An O vacancy with added F (charge +1; 0.6 Å into the amorphous In3GaZn2O8 from the interface; nearest its centre are F at 0.0 Å, Zn at 2.0 Å and Hf at 2.2 Å) in a stack of HfO₂ on In₃GaZn₂O₈ (both amorphous) was studied in PBEsol on HSE06 geometries (remark: atoms' shifts narrowly missed their lab check; one small model of the interface; includes a wider rearrangement of the stack), where its Zn 2p ΔBE due to the defect (initial state, single atom, r = 2.0 Å from the defect centre) equals 0.51 eV, its Hf 4f ΔBE due to the defect (initial state, single atom, r = 2.2 Å from the defect centre) equals 0.33 eV, its Ga 2p ΔBE due to the defect (initial state, single atom, r = 2.2 Å from the defect centre) equals 0.33 eV, its O 1s ΔBE due to the defect (initial state, single atom, r = 2.6 Å from the defect centre) equals 0.24 eV, its initial-state contribution to the defect-induced O 1s binding-energy shift ΔEB of an individual atom 2.8 Å from the defect center (algebraically lower of 2 distinct shifts at that distance) equals 0.02 eV and its initial-state O 1s core-level shift (CLS) in binding energy due to the defect for a single atom at 2.8 Å from its centre (higher in value of 2 inequivalent sites there) equals 0.22 eV.
Within HSE06 on r²SCAN geometries, a Zn atom (bonded to 4 O and 1 H; to 4 O without the defect; 1.86 Å from the defect) at interstitial H (charge -1; as H on metal; nearest metals Zn at 1.6 Å, Zn at 1.9 Å, Ga at 2.2 Å, Ga at 3.0 Å and Ga at 3.1 Å) in amorphous Ga-Zn-O with Ga:Zn = 1:1 (remark: such values missed their lab check; a learned potential made the glass; usually not the lowest form at this charge) is found to have a QCC C_Q for Zn-67 of 16.0 MHz.
Within one-shot HSE06 on r²SCAN+rVV10 orbitals and geometries, a free-standing (001) slab of polar orthorhombic (Pca21) Hf₀.₅Zr₀.₅O₂ with 6 cation layers (polar axis c, Hf and Zr in alternate planes, 1×2 cell, with 2 × (OH⁻ added on the positive face and H⁺ added on the negative face), doped with 1 Si for Hf per 53 Å² cell, dopants in the outermost cation layer at the polarization's positive face) (remark: not checked against measurements; sensitive to the arrangement of H; the k-mesh can miss a band edge) is found to have an ionization potential E_vac − E_VBM at the positively polarized surface of 7.47 eV, an IP on the negative side of the polarization of 6.66 eV, an electron affinity (EA) on the face with positive polarisation charge of 2.12 eV, an electron affinity (EA) on the face with negative polarisation charge of 1.31 eV and a calculated Eg (counting any surface states) of 5.35 eV.
Within transition-state theory on optB88-vdW//r²SCAN+rVV10, the reaction MoCl5 → MoCl4* + Cl* at a full inhibitor layer of (dimethylamino)trimethylsilane (bound by SiMe3(NMe2) → SiC5H14N* + ½ H2; 2.0 per nm²) on clean Co(0001) (supercell area 1.47 nm², p_gas = 10 Pa) (remark: not checked against measurements; an unconfirmed saddle; the inhibitors move aside, over an unknown barrier; the product can fall back, so it assumes a further step that takes 1 s; with estimated vibrations) is found to have a log10 of the net rate per site in s⁻¹ at 250 °C, ignoring competing reactions of -2.2, a log10 of the net rate per site in s⁻¹ at 400 °C, ignoring competing reactions of -1.7 and a log10 of the net rate per site in s⁻¹ at 550 °C, ignoring competing reactions of -1.4.